First-principles data

transition-state theory with Eckart tunneling on PW6B95-D3(BJ)//ωB97X-D3(BJ) predicts that the vapor-phase ligand metathesis of TaF₅ with Si₂H₆ giving TaHF₄ and SiH₃SiH₂F (remark: not checked against measurements) has a log10 rate constant (cm3 molecule-1 s-1, 100 °C, high-P limit) of -23.2, a log10 rate constant (cm3 molecule-1 s-1, 200 °C, high-P limit) of -21.3, a log10 rate constant (cm3 molecule-1 s-1, 300 °C, high-P limit) of -20.0 and a log10 rate constant (cm3 molecule-1 s-1, 400 °C, high-P limit) of -19.1.
transition-state theory with Eckart tunneling on ωB97M-V//ωB97X-D3(BJ) gives the vapor-phase ligand metathesis of MoCl₅ with SiH(CH₃)₃ giving MoHCl₄ and SiCl(CH₃)₃ (remark: not checked against measurements) a log10 rate constant (cm3 molecule-1 s-1, 100 °C, high-P limit) of -17.2, a log10 rate constant (cm3 molecule-1 s-1, 200 °C, high-P limit) of -16.8, a log10 rate constant (cm3 molecule-1 s-1, 300 °C, high-P limit) of -16.4 and a log10 rate constant (cm3 molecule-1 s-1, 400 °C, high-P limit) of -16.2.
transition-state theory with Eckart tunneling on PBE0-D3(BJ)//ωB97X-D3(BJ) gives the gas-phase abstraction Ru(C6H6)(chd) + NH2 → Ru(cyclo[CH2CHCHCHCHCH])(C6H6) + NH3 (chd: 1,3-cyclohexadiene) (remark: not checked against measurements) a log10 rate constant (cm3 molecule-1 s-1, 100 °C, high-P limit) of -13.6, a log10 rate constant (cm3 molecule-1 s-1, 200 °C, high-P limit) of -13.6, a log10 rate constant (cm3 molecule-1 s-1, 300 °C, high-P limit) of -13.6 and a log10 rate constant (cm3 molecule-1 s-1, 400 °C, high-P limit) of -13.5.
transition-state theory with Eckart tunneling on CCSD(T)//ωB97X-D3(BJ) predicts that the vapor-phase ligand metathesis of MoF₆ with BCl₃ giving MoClF₅ and BCl₂F (remark: not checked against measurements; its basis overbinds saddles with such heavy atoms, so the barrier is probably too low) has a log10 rate constant (cm3 molecule-1 s-1, 100 °C, high-P limit) of -24.2, a log10 rate constant (cm3 molecule-1 s-1, 200 °C, high-P limit) of -22.1, a log10 rate constant (cm3 molecule-1 s-1, 300 °C, high-P limit) of -20.6 and a log10 rate constant (cm3 molecule-1 s-1, 400 °C, high-P limit) of -19.6.
transition-state theory with Eckart tunneling on PW6B95-D3(BJ)//ωB97X-D3(BJ) predicts that the gas-phase reaction Mo(cyclo[CH2CHCHCHCHCHCH])(CO)2 + HOSiH2OSiH2OH → MoH(cyclo[CH2CHCHCHCHCHCH])(OSiH2OSiH2OH)(CO)2 (second reactant: a molecular model of a pair of neighbouring silanols; surface modeled: silica) (remark: not checked against measurements; a proton relay through the neighboring OH wasn't searched, and can be far lower; overstated, as the saddle lies below the reactants) has a log10 rate constant (cm3 molecule-1 s-1, 100 °C, high-P limit) of -16.0, a log10 rate constant (cm3 molecule-1 s-1, 200 °C, high-P limit) of -16.2, a log10 rate constant (cm3 molecule-1 s-1, 300 °C, high-P limit) of -16.3 and a log10 rate constant (cm3 molecule-1 s-1, 400 °C, high-P limit) of -16.3.
transition-state theory with Eckart tunneling on ωB97M-V//ωB97X-D3(BJ) predicts that the gas-phase reaction C6H5NH2 + Si(NH2)(OSiH3)3 → NH3 + Si(OSiH3)3(NHC6H5) (second reactant: a molecular model of an amino group on oxide; surface modeled: silicon oxynitride) (remark: not checked against measurements) has a log10 rate constant (cm3 molecule-1 s-1, 100 °C, high-P limit) of -33.4, a log10 rate constant (cm3 molecule-1 s-1, 200 °C, high-P limit) of -30.2, a log10 rate constant (cm3 molecule-1 s-1, 300 °C, high-P limit) of -28.1 and a log10 rate constant (cm3 molecule-1 s-1, 400 °C, high-P limit) of -26.6.
transition-state theory with Eckart tunneling on ωB97M-V//ωB97X-D3(BJ) gives the homogeneous gas-phase protolytic reaction between WO₂Cl₂ and CH₃OH producing WO₂(CH₃O)Cl and HCl (remark: this method missed its lab check on rates) a log10 rate constant (cm3 molecule-1 s-1, 100 °C, high-P limit) of -17.3, a log10 rate constant (cm3 molecule-1 s-1, 200 °C, high-P limit) of -16.7, a log10 rate constant (cm3 molecule-1 s-1, 300 °C, high-P limit) of -16.2 and a log10 rate constant (cm3 molecule-1 s-1, 400 °C, high-P limit) of -15.9.
transition-state theory with Eckart tunneling on PW6B95-D3(BJ)//ωB97X-D3(BJ) gives the gas-phase reaction Ru(cyclo[CHCHCHCHN])(EtCp) + SiH(NH2)3 → RuH(EtCp) + Si(NH2)3(cyclo[NCHCHCHCH]) (second reactant: a molecular model of a hydride on nitride; surface modeled: silicon nitride) (remark: not checked against measurements; in ωB97M-V at 300 °C it's limited by the products' separation, so only an upper bound; another of the model's groups binds in the highest saddle, which may lie too low) a log10 rate constant (cm3 molecule-1 s-1, 100 °C, high-P limit) of -35.7, a log10 rate constant (cm3 molecule-1 s-1, 200 °C, high-P limit) of -29.8, a log10 rate constant (cm3 molecule-1 s-1, 300 °C, high-P limit) of -26.0 and a log10 rate constant (cm3 molecule-1 s-1, 400 °C, high-P limit) of -23.4.
transition-state theory with Eckart tunneling on CCSD(T)//ωB97X-D3(BJ) predicts that the gas-phase reaction CH3C(O)OH + cyclo[OSiH2OSiH2OSiH2] → CH3C(O)OSiH2OSiH2OSiH2OH (second reactant: a molecular model of a siloxane ring of three Si; surface modeled: silica) (remark: not checked against measurements) has a log10 rate constant (cm3 molecule-1 s-1, 100 °C, high-P limit) of -23.5, a log10 rate constant (cm3 molecule-1 s-1, 200 °C, high-P limit) of -21.7, a log10 rate constant (cm3 molecule-1 s-1, 300 °C, high-P limit) of -20.4 and a log10 rate constant (cm3 molecule-1 s-1, 400 °C, high-P limit) of -19.6.
transition-state theory with Eckart tunneling on PW6B95-D3(BJ)//ωB97X-D3(BJ) gives the addition reaction MoOCl₄ + H₂ → MoH(OH)Cl₄ in the gas phase (remark: not checked against measurements; may be far slower at low pressure) a log10 rate constant (cm3 molecule-1 s-1, 100 °C, high-P limit) of -40.8, a log10 rate constant (cm3 molecule-1 s-1, 200 °C, high-P limit) of -35.2, a log10 rate constant (cm3 molecule-1 s-1, 300 °C, high-P limit) of -31.2 and a log10 rate constant (cm3 molecule-1 s-1, 400 °C, high-P limit) of -28.4.
transition-state theory with Eckart tunneling on ωB97M-V//ωB97X-D3(BJ) predicts that the gas-phase ligand exchange Ru(Me-amd)2(CO)2 + Si2H6 → RuH(Me-amd)(CO)2 + CH3NC(CH3)N(CH3)SiH2SiH3 (Me-amd: N,N'-dimethylacetamidinate) (remark: not checked against measurements) has a log10 rate constant (cm3 molecule-1 s-1, 100 °C, high-P limit) of -27.0, a log10 rate constant (cm3 molecule-1 s-1, 200 °C, high-P limit) of -24.8, a log10 rate constant (cm3 molecule-1 s-1, 300 °C, high-P limit) of -23.3 and a log10 rate constant (cm3 molecule-1 s-1, 400 °C, high-P limit) of -22.2.
transition-state theory with Eckart tunneling on r2SCAN-D4//ωB97X-D3(BJ) predicts that the gas-phase protolysis BF3 + HCl → BClF2 + HF (remark: the same calculation in ωB97M-V missed its lab check on rates) has a log10 rate constant (cm3 molecule-1 s-1, 100 °C, high-P limit) of -26.3, a log10 rate constant (cm3 molecule-1 s-1, 200 °C, high-P limit) of -23.4, a log10 rate constant (cm3 molecule-1 s-1, 300 °C, high-P limit) of -21.5 and a log10 rate constant (cm3 molecule-1 s-1, 400 °C, high-P limit) of -20.2.
transition-state theory with Eckart tunneling on r2SCAN-D4//ωB97X-D3(BJ) predicts that the gas-phase reaction Ru(chd)(CO)2 + B(OH)(OSiH3)2 → RuH(OB(OSiH3)2)(chd)(CO)2 (second reactant: a molecular model of boron's hydroxyl; surface modeled: silica; chd: 1,3-cyclohexadiene) (remark: not checked against measurements) has a log10 rate constant (cm3 molecule-1 s-1, 100 °C, high-P limit) of -25.2, a log10 rate constant (cm3 molecule-1 s-1, 200 °C, high-P limit) of -23.4, a log10 rate constant (cm3 molecule-1 s-1, 300 °C, high-P limit) of -22.2 and a log10 rate constant (cm3 molecule-1 s-1, 400 °C, high-P limit) of -21.3.
transition-state theory with Eckart tunneling on ωB97M-V//ωB97X-D3(BJ) gives the gas-phase abstraction Rh(C2H4)2(acac) + CH3 → Rh(CH3C(O)CHC(CH2)O)(C2H4)2 + CH4 (acac: acetylacetonate) (remark: not checked against measurements) a log10 rate constant (cm3 molecule-1 s-1, 100 °C, high-P limit) of -17.6, a log10 rate constant (cm3 molecule-1 s-1, 200 °C, high-P limit) of -16.7, a log10 rate constant (cm3 molecule-1 s-1, 300 °C, high-P limit) of -16.0 and a log10 rate constant (cm3 molecule-1 s-1, 400 °C, high-P limit) of -15.5.
transition-state theory with Eckart tunneling on CCSD(T)//ωB97X-D3(BJ) predicts that the homogeneous gas-phase protolytic reaction between WF₆ and N₂H₄ producing W(NH₂NH)F₅ and HF (remark: the same calculation in ωB97M-V missed its lab check on rates; its basis overbinds saddles with such heavy atoms, so the barrier is probably too low) has a log10 rate constant (cm3 molecule-1 s-1, 100 °C, high-P limit) of -23.9, a log10 rate constant (cm3 molecule-1 s-1, 200 °C, high-P limit) of -21.8, a log10 rate constant (cm3 molecule-1 s-1, 300 °C, high-P limit) of -20.4 and a log10 rate constant (cm3 molecule-1 s-1, 400 °C, high-P limit) of -19.3.
transition-state theory with Eckart tunneling on ωB97M-V//ωB97X-D3(BJ) gives the gas-phase ligand exchange Nb((CH3)3CN)(N(CH3)2)3 + SiH2Cl2 → Nb((CH3)3CN)(N(CH3)2)2Cl + SiH2ClN(CH3)2 (remark: not checked against measurements; overstated, as the saddle lies below the reactants) a log10 rate constant (cm3 molecule-1 s-1, 100 °C, high-P limit) of -16.1, a log10 rate constant (cm3 molecule-1 s-1, 200 °C, high-P limit) of -16.1, a log10 rate constant (cm3 molecule-1 s-1, 300 °C, high-P limit) of -16.1 and a log10 rate constant (cm3 molecule-1 s-1, 400 °C, high-P limit) of -16.1.
transition-state theory with Eckart tunneling on PBE0-D3(BJ)//ωB97X-D3(BJ) predicts that gas-phase HCl activation by Co(CO)₂(NO) through oxidative addition to yield CoHCl(CO)₂(NO) (remark: the same calculation in ωB97M-V missed its lab check on rates; spin-contaminated; may be far slower at low pressure) has a log10 rate constant (cm3 molecule-1 s-1, 100 °C, high-P limit) of -15.7, a log10 rate constant (cm3 molecule-1 s-1, 200 °C, high-P limit) of -15.2, a log10 rate constant (cm3 molecule-1 s-1, 300 °C, high-P limit) of -14.8 and a log10 rate constant (cm3 molecule-1 s-1, 400 °C, high-P limit) of -14.5.
transition-state theory with Eckart tunneling on r2SCAN-D4//ωB97X-D3(BJ) gives the gas-phase abstraction Cu(acac)2 + H → Cu(CH3C(O)CHC(CH2)O)(acac) + H2 (acac: acetylacetonate) (remark: not checked against measurements) a log10 rate constant (cm3 molecule-1 s-1, 100 °C, high-P limit) of -10.5, a log10 rate constant (cm3 molecule-1 s-1, 200 °C, high-P limit) of -10.4, a log10 rate constant (cm3 molecule-1 s-1, 300 °C, high-P limit) of -10.3 and a log10 rate constant (cm3 molecule-1 s-1, 400 °C, high-P limit) of -10.2.
transition-state theory with Eckart tunneling on PW6B95-D3(BJ)//ωB97X-D3(BJ) gives the gas-phase oxidative addition Ir(Me-amd)(CO)2 + H2 → IrH2(Me-amd)(CO)2 (Me-amd: N,N'-dimethylacetamidinate) (remark: the same calculation in ωB97M-V missed its lab check on rates; may be far slower at low pressure) a log10 rate constant (cm3 molecule-1 s-1, 100 °C, high-P limit) of -24.5, a log10 rate constant (cm3 molecule-1 s-1, 200 °C, high-P limit) of -21.8, a log10 rate constant (cm3 molecule-1 s-1, 300 °C, high-P limit) of -20.1 and a log10 rate constant (cm3 molecule-1 s-1, 400 °C, high-P limit) of -18.9.
transition-state theory with Eckart tunneling on r2SCAN-D4//ωB97X-D3(BJ) predicts that the gas-phase reaction MoOF4 + Si(CH3)(OSiH3)3 → Mo(OSi(OSiH3)3)(CH3)F4 (second reactant: a molecular model of a methyl; surface modeled: a low-k organosilicate) (remark: not checked against measurements) has a log10 rate constant (cm3 molecule-1 s-1, 100 °C, high-P limit) of -43.2, a log10 rate constant (cm3 molecule-1 s-1, 200 °C, high-P limit) of -37.5, a log10 rate constant (cm3 molecule-1 s-1, 300 °C, high-P limit) of -33.7 and a log10 rate constant (cm3 molecule-1 s-1, 400 °C, high-P limit) of -31.1.
transition-state theory with Eckart tunneling on r2SCAN-D4//ωB97X-D3(BJ) gives gas-phase H₂O activation by W(CO)₅ through oxidative addition to yield WH(OH)(CO)₅ (remark: the same calculation in ωB97M-V missed its lab check on rates; may be far slower at low pressure) a log10 rate constant (cm3 molecule-1 s-1, 100 °C, high-P limit) of -23.0, a log10 rate constant (cm3 molecule-1 s-1, 200 °C, high-P limit) of -20.8, a log10 rate constant (cm3 molecule-1 s-1, 300 °C, high-P limit) of -19.4 and a log10 rate constant (cm3 molecule-1 s-1, 400 °C, high-P limit) of -18.3.
transition-state theory with Eckart tunneling on PBE0-D3(BJ)//ωB97X-D3(BJ) predicts that the homogeneous gas-phase protolytic reaction between WCl₆ and HI producing WCl₅I and HCl (remark: the same calculation in ωB97M-V missed its lab check on rates) has a log10 rate constant (cm3 molecule-1 s-1, 100 °C, high-P limit) of -28.9, a log10 rate constant (cm3 molecule-1 s-1, 200 °C, high-P limit) of -25.4, a log10 rate constant (cm3 molecule-1 s-1, 300 °C, high-P limit) of -23.0 and a log10 rate constant (cm3 molecule-1 s-1, 400 °C, high-P limit) of -21.3.
transition-state theory with Eckart tunneling on r2SCAN-D4//ωB97X-D3(BJ) gives the gas-phase reaction HCl + cyclo[OSiH2OSiH2OSiH2OSiH2] → HOSiH2OSiH2OSiH2OSiH2Cl (second reactant: a molecular model of a siloxane ring of four Si; surface modeled: silica) (remark: not checked against measurements; part of the path wasn't followed, so the barrier may be higher) a log10 rate constant (cm3 molecule-1 s-1, 100 °C, high-P limit) of -24.2, a log10 rate constant (cm3 molecule-1 s-1, 200 °C, high-P limit) of -21.8, a log10 rate constant (cm3 molecule-1 s-1, 300 °C, high-P limit) of -20.3 and a log10 rate constant (cm3 molecule-1 s-1, 400 °C, high-P limit) of -19.1.
transition-state theory with Eckart tunneling on ωB97M-V//ωB97X-D3(BJ) predicts that the gas-phase reaction HfCp2Cl2 + SiH3OH → Hf(OSiH3)CpCl2 + CpH (second reactant: a molecular model of a lone silanol, in its smallest model; surface modeled: silica) (remark: not checked against measurements; part of the path wasn't followed, so the barrier may be higher) has a log10 rate constant (cm3 molecule-1 s-1, 100 °C, high-P limit) of -23.6, a log10 rate constant (cm3 molecule-1 s-1, 200 °C, high-P limit) of -21.9, a log10 rate constant (cm3 molecule-1 s-1, 300 °C, high-P limit) of -20.7 and a log10 rate constant (cm3 molecule-1 s-1, 400 °C, high-P limit) of -19.9.
transition-state theory with Eckart tunneling on ωB97M-V//ωB97X-D3(BJ) gives the gas-phase reaction Mo(N(CH3)2)4 + cyclo[CH2SiH2CH2SiH2] → Mo(CH2SiH2CH2SiH2N(CH3)2)(N(CH3)2)3 (second reactant: a molecular model of a carbosilane ring of two Si; surface modeled: a low-k organosilicate) (remark: not checked against measurements; another of the model's groups binds in the highest saddle, which may lie too low) a log10 rate constant (cm3 molecule-1 s-1, 100 °C, high-P limit) of -24.5, a log10 rate constant (cm3 molecule-1 s-1, 200 °C, high-P limit) of -22.8, a log10 rate constant (cm3 molecule-1 s-1, 300 °C, high-P limit) of -21.6 and a log10 rate constant (cm3 molecule-1 s-1, 400 °C, high-P limit) of -20.8.
transition-state theory with Eckart tunneling on CCSD(T)//ωB97X-D3(BJ) gives the gas-phase insertion GeH4 + GeH2 → GeH3GeH3 (remark: the same calculation in ωB97M-V missed its lab check on rates; part of the path wasn't followed, so the barrier may be higher; overstated, as the saddle lies below the reactants; may be far slower at low pressure; its basis overbinds saddles with such heavy atoms, so the barrier is probably too low) a log10 rate constant (cm3 molecule-1 s-1, 100 °C, high-P limit) of -9.9, a log10 rate constant (cm3 molecule-1 s-1, 200 °C, high-P limit) of -10.4, a log10 rate constant (cm3 molecule-1 s-1, 300 °C, high-P limit) of -10.7 and a log10 rate constant (cm3 molecule-1 s-1, 400 °C, high-P limit) of -10.9.
transition-state theory with Eckart tunneling on CCSD(T)//ωB97X-D3(BJ) gives the gas-phase ligand exchange GaF3 + AlH3 → GaHF2 + AlH2F (remark: not checked against measurements; in ωB97M-V at 300 °C it's limited by collisions, so only an upper bound; overstated, as the saddle lies below the reactants; the pair may be trapped as a complex; its basis overbinds saddles with such heavy atoms, so the barrier is probably too low) a log10 rate constant (cm3 molecule-1 s-1, 100 °C, high-P limit) of -9.3, a log10 rate constant (cm3 molecule-1 s-1, 200 °C, high-P limit) of -9.3, a log10 rate constant (cm3 molecule-1 s-1, 300 °C, high-P limit) of -9.3 and a log10 rate constant (cm3 molecule-1 s-1, 400 °C, high-P limit) of -9.2.
transition-state theory with Eckart tunneling on ωB97M-V//ωB97X-D3(BJ) predicts that the gas-phase protolysis SiHCl3 + HCl → SiCl4 + H2 (remark: this method missed its lab check on rates) has a log10 rate constant (cm3 molecule-1 s-1, 100 °C, high-P limit) of -38.0, a log10 rate constant (cm3 molecule-1 s-1, 200 °C, high-P limit) of -32.7, a log10 rate constant (cm3 molecule-1 s-1, 300 °C, high-P limit) of -29.3 and a log10 rate constant (cm3 molecule-1 s-1, 400 °C, high-P limit) of -26.8.
transition-state theory with Eckart tunneling on PW6B95-D3(BJ)//ωB97X-D3(BJ) gives the vapor-phase ligand metathesis of SiHCl₃ with SiH₂I₂ giving SiHCl₂I and SiH₂ClI (remark: not checked against measurements) a log10 rate constant (cm3 molecule-1 s-1, 100 °C, high-P limit) of -36.5, a log10 rate constant (cm3 molecule-1 s-1, 200 °C, high-P limit) of -31.9, a log10 rate constant (cm3 molecule-1 s-1, 300 °C, high-P limit) of -28.9 and a log10 rate constant (cm3 molecule-1 s-1, 400 °C, high-P limit) of -26.8.
transition-state theory with Eckart tunneling on ωB97M-V//ωB97X-D3(BJ) predicts that the gas-phase reaction Mo(MeCp)(CO)(NO) + HOSiH2OSiH2OH → MoH(OSiH2OSiH2OH)(MeCp)(CO)(NO) (second reactant: a molecular model of a pair of neighbouring silanols; surface modeled: silica) (remark: not checked against measurements; a proton relay through the neighboring OH wasn't searched, and can be far lower; overstated, as the saddle lies below the reactants) has a log10 rate constant (cm3 molecule-1 s-1, 100 °C, high-P limit) of -12.3, a log10 rate constant (cm3 molecule-1 s-1, 200 °C, high-P limit) of -13.4, a log10 rate constant (cm3 molecule-1 s-1, 300 °C, high-P limit) of -14.0 and a log10 rate constant (cm3 molecule-1 s-1, 400 °C, high-P limit) of -14.4.
transition-state theory with Eckart tunneling on ωB97M-V//ωB97X-D3(BJ) gives the gas-phase reaction Ru(C2H5)Cp(CO) + Si(OOH)(OSiH3)3 → RuH(OOSi(OSiH3)3)(C2H5)Cp(CO) (second reactant: a molecular model of a hydroperoxide; surface modeled: silica) (remark: not checked against measurements) a log10 rate constant (cm3 molecule-1 s-1, 100 °C, high-P limit) of -24.7, a log10 rate constant (cm3 molecule-1 s-1, 200 °C, high-P limit) of -23.2, a log10 rate constant (cm3 molecule-1 s-1, 300 °C, high-P limit) of -22.1 and a log10 rate constant (cm3 molecule-1 s-1, 400 °C, high-P limit) of -21.4.
transition-state theory with Eckart tunneling on r2SCAN-D4//ωB97X-D3(BJ) gives the vapor-phase ligand metathesis of HfCl₄ with SiH₂Cl₂ giving HfHCl₃ and SiHCl₃ (remark: not checked against measurements; a lower saddle may exist) a log10 rate constant (cm3 molecule-1 s-1, 100 °C, high-P limit) of -31.9, a log10 rate constant (cm3 molecule-1 s-1, 200 °C, high-P limit) of -28.3, a log10 rate constant (cm3 molecule-1 s-1, 300 °C, high-P limit) of -26.0 and a log10 rate constant (cm3 molecule-1 s-1, 400 °C, high-P limit) of -24.3.